Computed values

We ran transition-state theory on optB88-vdW//r2SCAN+rVV10 on the reaction [C4H9S]* + HfCp2Me2 → Me* + [C4H9S]Hf(C5H5)2Me (HfCp2Me2 = bis(cyclopentadienyl)dimethylhafnium) at a full inhibitor layer of butanethiol (bound by BuSH + OH* → C4H9S* + H2O; 3.3 per nm²), less one molecule per cell, on amorphous HfO2 surface with an OH density of 6.7 nm⁻² (supercell area 1.19 nm², p_gas = 10 Pa) (remark: not checked against measurements; an unconfirmed saddle; one patch of a glass that a learned potential made; with estimated vibrations) and found that its log10[k(250 °C)/s⁻¹] for the adsorbed precursor state reacting is -0.5. We ran transition-state theory on r2SCAN+rVV10 on the reaction O-H* + Mo(cht)(CO)3 → O-Mo(CO)3(cht·H)* (Mo(cht)(CO)3 = tricarbonyl(cycloheptatriene)molybdenum) on TiN(111) with θ(O) = 1 at the next N sites and θ(H) = 1/3 on top of the O (supercell area 0.93 nm², p_gas = 10 Pa) (remark: this method missed its lab check on sticking probabilities; a higher saddle may lie on the way; a lower path may exist; a structure isn't fully relaxed; crowded by its periodic images) and found that its log10(k_−1/s⁻¹) for the reverse step at 250 °C is 4.9.